crystal & system & method & remark & C_Q(¹⁷O) [MHz] \\
\hline
a-InGaZnO$_4$ cooled at a rate of 270 × 10¹² K/s & O atom (bonded to 1 In, 1 Ga and 1 Zn; 3.15 Å from the defect) at an O vacancy (charge 0; the missing O was bonded to 2 In and 2 Zn; nearest metals In at 1.4 Å, Zn at 2.0 Å, Zn at 2.0 Å, Zn at 3.3 Å and Ga at 3.3 Å) & HSE06 on r²SCAN geometries & such values missed their lab check; a learned potential made the glass; the structure isn't a minimum in HSE06; includes a lasting rearrangement of the glass & 5.17 \\